The (111) surface of NiSi2 (Fm-3m) (9.3 Å film) was studied in PET-OMat-S (machine-learned potential), where its surface formation energy equals 1.1 J m⁻².

Within DFT (PBE), rhombohedral Ga<sub>2</sub>NP (11-20) (R3m) (5.3 Å film) is found to have an avg. NN distance r<sub>NN</sub> of 2.031 angstrom, a film thickness t from the outermost nuclear positions of 4.380 angstrom and a smallest interatomic separation of 1.881 angstrom.

Within DFT (PBE), a neutral vacant nitrogen site (Va<sub>N</sub>) in rhombohedral TiScN<sub>2</sub> (R-3m) (28-atom cell, from the pure elements) (remark: doubtful: it includes the strain energy of another functional's geometry) is found to have a formation energy E<sub>f</sub> of 3.2 eV.

beta-Si<sub>3</sub>N<sub>4</sub> (0001) (5.9 Å film) was studied in PW91, where its valence band maximum below the vacuum level equals 6.2 eV.